We ran PBEsol+D3 on a sheet of BiInSeTe2 (two layers, parallel, Te over In) (remark: doubtful) and found that its ionization potential (IP) is 5.46 eV.
We ran DFT-r2SCAN on a sheet of MoTe2 (two layers, turned 180°, Te over Te) and found that its ionization potential (IP) is 5.01 eV.
We ran DFT-PBE on Na6ZnAlSn [C2/m] (2 + 2 superlattice) and found that its D(E) averaged from about 0.4 eV below to about 0.4 eV above EF is 0.354 states/eV per atom.
We ran DFT-PBEsol on La2MnCoSiGe [Pm] (2 + 2 superlattice) and found that its calculated band gap is 0.00 eV.
We ran PET-MAD-S 1.6 (machine-learned potential) on A15 IrMo3 and found that its ΔHf is -0.09 eV atom⁻¹.
When a sheet of WSeTe (two layers, turned 180°, Te over W) is calculated with HSE06@PBE, the calculated direct band gap is 1.450 eV.
We ran revPBE on BiPSc2 [R-3m, no. 166] (remark: doubtful: it includes the strain energy of another functional's geometry) and found that its ΔHf is -1.04 eV atom⁻¹.
When ordered In0.5Al0.5P [P-4m2, no. 115] is calculated with PET-OMAD-S (machine-learned potential), the mean atomic volume is 22.8 Å³ per atom.
We ran PBE+D3(BJ) on a sheet of InS (two layers, turned 180°, S over S) and found that its EA is 4.63 eV.
When Fe4Ni2PdPt [P4/mmm, no. 123] (2 + 2 superlattice) is calculated with DFT-PBEsol, the calculated band gap is 0.00 eV.
We ran HSE06@PBE on a sheet of WSe2 (two layers, parallel, Se over Se) (remark: doubtful: the step to a band edge, which was taken from another method's bands, may not hold here) and found that its ionization potential (IP) is 5.28 eV.
When a sheet of ordered InSe0.5S0.5 is calculated with r2SCAN+rVV10 (remark: doubtful: it includes the strain energy of another functional's geometry), the ΔHf is -0.64 eV atom⁻¹.
We ran r2SCAN+rVV10 on YScN2 [R-3m] and found that its calculated band gap is 0.29 eV.
We ran DFT-PBEsol on Co2Fe2NiPt [P4mm, no. 99] (2 + 2 superlattice) and found that its total magnetic moment per atom is 1.58 μB/atom.
We ran PBE+D3 on a sheet of BiSbSeTe2 (two layers, turned 180°, Te over Te) and found that its EA is 4.55 eV.
When B4AsPSb2 [R3m] (1 + 1 superlattice) is calculated with PET-OMAD-S (machine-learned potential), the C44 is 77.72 GPa, the Poisson's ratio (Hill) is 0.220, the empirically predicted hardness HV is 12.58 GPa, the longitudinal sound velocity vl (polycrystalline) is 6.560 km/s, the transverse wave speed cT in a polycrystalline solid is 3.932 km/s and the Debye temperature (elastic) is 523.7 K.
When a sheet of GaS (two layers, turned 180°, S over Ga) is calculated with PBE+D3(BJ), the ionization potential (IP) is 5.94 eV.
We ran DFT-PBE on ordered MgTe0.5Se0.5 [P4/mmm, no. 123] (3 + 3 superlattice) and found that its ΔHf is -0.99 eV atom⁻¹.
When a sheet of AlCdInS4 is calculated with r2SCAN+rVV10 (remark: doubtful), the EA is 3.89 eV.
We ran DFT-PBE on As2CoCuP2 [P-1, no. 2] (2 + 2 superlattice) and found that its calculated band gap is 0.00 eV.
When I6KPb2Tl [C2/m, no. 12] (2 + 2 superlattice) is calculated with DFT-PBEsol, the electron effective mass is 0.36 m_e.
When ordered Hf1.5Zr1.5O [P312, no. 149] (2 + 2 superlattice) is calculated with SevenNet-l3i5 (machine-learned potential), the compression modulus is 142 GPa.
We ran DFT-HSE06 on Pb2FeSe2Te [P3m1] and found that its calculated band gap is 0.00 eV.
When SnPbZrRuO6 [R3m] (1 + 1 superlattice) is calculated with DFT-PBE, the D(E) averaged from about 0.4 eV below to about 0.4 eV above EF is 0.328 states/eV per atom and the largest on-site spin moment is 1.365 μ_B.